PBE run on NiAgCu₂In₂ (P6̄m2), at 1.5 GPa finished: volumetric change = -1.339 %
PBE run on PtAu3Bi2Sn2 (P3m1), at 1 GPa finished: volumetric change = -1.220 %